Calculated properties

crystal  theory  remark  result
4H-SiC with an a-Sr0.7Dy0.3O1.15 overlayer  r2SCAN with hybrid band edges  a learned potential made the glass; this method failed a lab check: barrier for electrons; 4f levels left out  conduction-edge offset (insulator relative to the semiconductor) -0.61 eV
F-43m BAs(110) on Pna21 BiInO3(010)  r2SCAN+rVV10 with HSE06 band edges  -  valence band lineup (film measured from the substrate) 2.15 eV
BeSi on amorphous ZrO2  r2SCAN  a learned potential made the glass; this method failed a lab check: effective work function on HfO₂  EWF 3.672 eV
V3Pt/InAlAs2(001) stack  r2SCAN with HSE06 band edges  this method failed its lab check  Schottky barrier Φn 0.71 eV; Schottky barrier Φp 0.65 eV
La0.5Bi0.5InO3/KTaO3 heterojunction grown on KTaO3(001)  a dielectric-dependent hybrid + SOC  -  valence band lineup (first layer measured from the second layer) 0.841 eV; calculated band gap Eg of the first layer 4.017 eV; calculated band gap Eg of the second layer 3.775 eV
cubic TmMg(100) deposited on trigonal Si3N4(10-10)  r2SCAN+rVV10 with HSE06 band edges  this method failed a lab check: a barrier's change between two metals on one substrate; 4f levels left out  Schottky barrier Φn 2.64 eV; Schottky barrier Φp 3.50 eV
Pnma Sb2S3(100) on P31c Si3N4(10-10)  r2SCAN+rVV10  -  separation work 1.16 J m-2; shortest film–substrate distance 2.05 Å; interface dipole potential -0.55 eV
Ag(001)/SiC(10−10) (4H structure)  r2SCAN+rVV10  -  separation between the metal and substrate slabs 1.80 Å